Computed values

Calculations on tricarbonyl(cycloheptatriene)molybdenum adsorbed on a full inhibitor layer of pyridine (bound by pyridine → C5H4N* + ½ H2; 4.7 per nm²) on bare W(110) (1.48 nm² cell) with transition-state theory on rev-vdW-DF2//r2SCAN+rVV10 (remark: not checked against measurements; with estimated vibrations) yield a 150 °C rate constant for desorption as the intact molecule, as log10(k/s⁻¹) of 12.8.
With r2SCAN+rVV10, we obtain for an inhibitor layer of phenylphosphonic acid (bound by PhPO3H2 + OH* → PC6H6O3* + H2O) on methylated a-SiO2 slab modeling SiOCH, bearing 2.8 Si-CH3 groups and 1.4 OH groups per nm² (cell footprint 1.45 nm²) (remark: this method missed its lab check on layers' densities and losses; another form might fill its gaps; one patch of a glass that a learned potential made; the slab may have a lower form) a reaction energy per molecule for raising the grafting density from 0 to 0.7 nm⁻² of -0.48 eV.
Calculations on the reaction RuO4 → RuO3* + O* at a full inhibitor layer of 2,2,6,6-tetramethyl-3,5-heptanedione (enol) (bound by Hthd → C11H19O2* + ½ H2; 1.7 per nm²), less one molecule per cell, on bare TiN(100) (1.78 nm² cell, gas at 10 Pa) with transition-state theory on rev-vdW-DF2//r2SCAN+rVV10 (remark: not checked against measurements; from a constrained structure, not a true saddle; its electronic state is in doubt; other bonds change too; with estimated vibrations) yield a common logarithm of the rate coefficient for the reverse process (per second) at 250 °C of -1.5 and a log10 of the reaction probability at 250 °C of 0.0.
With transition-state theory on optB88-vdW//r2SCAN+rVV10, we obtain for the reaction HfCp(NMe2)3 → C11H22HfN3* + H* (by C-H scission; HfCp(NMe2)3 = (cyclopentadienyl)tris(dimethylamido)hafnium) at a full inhibitor layer of thiophene (bound by thiophene → C4H3S* + ½ H2; 4.7 per nm²) on bare Cu(111) surface (1.48 nm² slab cell, gas phase at 10 Pa) (remark: not checked against measurements; a product has no bond to the surface, and might desorb; with estimated vibrations) a common logarithm of the rate coefficient for the reverse process (per second) at 250 °C of 5.8.